tetragonal YSi3 (#139) / r2SCAN+rVV10 / width of the hyperbolic range of photon energy 0.00 eV / chroma C* 1 / lightness L* 83 / redness a* 1 / yellowness b* 1 / least plasma energy over polarisations 3.77 eV
Ba4Sn9Bi3 (R3m) / r2SCAN+rVV10 / width of the hyperbolic range of photon energy 0.00 eV / chroma C* 2 / lightness L* 83 / redness a* 2 / yellowness b* 1 / least plasma energy over polarisations 2.48 eV